{"formula": "amorphous SiO₂ surface model (OH coverage = 4.1 nm⁻²)", "case": "band of the bend of OH bonded to Si (mixed with the Si-O stretch of OH bonded to Si; motion of the slab's own bonds; the 2nd highest in wavenumber of 4 such; one mode per cell) at the reacting site before the step O-H* + SiMe3(NMe2) → O-SiMe2(NMe2)* + CH4, simulation cell of 1.5 nm²", "xc": "r2SCAN+rVV10", "remark": "such values missed their lab check in r2SCAN+rVV10; one small patch, and a learned potential made the glass", "vibrational frequency in the harmonic approximation [cm^-1]": 1063}
{"formula": "individual Mo ad-atom on Mo(110) whose topmost layer has one in four atoms replaced by In", "xc": "RPBE", "remark": "the same calculation in r2SCAN+rVV10 missed its lab check on metal adatoms; the added element's arrangement is assumed", "atomic adsorption energy with respect to the isolated atom (negative means binding) [eV]": -4.427}
{"formula": "vanadium occupying one W lattice site in 2H-WSe₂ (free-standing monolayer, εxx = εyy = +4%)", "xc": "dielectric-dependent range-separated hybrid r2SCAN", "remark": "such values missed their lab check", "E(+/0) - E_VBM [eV]": 0.10, "E_CBM - E(+/0) [eV]": 1.85, "(+1/0) charge transition level relative to the vacuum level [eV]": -5.74, "E(0/-) - E_VBM [eV]": 0.99, "E_CBM - E(0/-) [eV]": 0.97, "(0/-1) charge transition level relative to the vacuum level [eV]": -4.86}
{"formula": "diamond (carbon)", "case": "substitutional chlorine, atoms exchanged with reservoirs of the pure elements", "xc": "HSE06", "remark": "not checked against measurements", "ΔEf(q = -2) with the Fermi energy at the VBM [eV]": 24.35}